Crystal & Space group & System & Method & Remark & Result & lab value \\
\hline
intermetallic ZnSn2 & No. 225 & neutral Sn-site vacancy, 24-atom cell & HSE & doubtful & electronic density of states near the Fermi level (within about 0.4 eV) 0.380 states/eV per atom & - \\
RhNbO4 & P2/c & (010) surface, 11.4 Å film & HSE & - & nearest-neighbor distance averaged over all atoms 1.908 Å; film thickness measured between the outermost atomic centers 10.19 Å; separation of the closest pair of atoms 1.840 Å & - \\
intermetallic Mg6Ag2Ga & No. 164 & neutral Ga on the Ag site, 36-atom cell & LDA & - & electronic density of states near the Fermi level (within about 0.4 eV) 0.298 states/eV per atom & - \\
In2HfSiO7 & No. 8 & - & SevenNet-l3i5+D3(BJ) (machine-learned potential) & - & volume 13.7 A^3/atom & - \\
SbSe2 & No. 12 & two-dimensional (2D) nanosheet, 1 layer & rMGGAC & - & calculated Eg 1.74 eV & - \\
iron(III) tantalate (FeTaO4) & No. 12 & - & r²SCAN & - & largest single-site spin moment (m_max) 4.149 μ_B; median photon energy hν for optical transitions 6.578 eV & FeTaO4 (P42/mnm): ordered moment 2.96 μB (for Fe, 77 K) \\
Nb2Ru & I4/mmm & neutral N interstitial, 27-atom cell & r²SCAN & - & electronic density of states near the Fermi level (within about 0.4 eV) 0.776 states/eV per atom & - \\
Zr4NbCN4 & R3m & - & r²SCAN & - & electronic density of states near the Fermi level (within about 0.4 eV) 0.343 states/eV per atom & - \\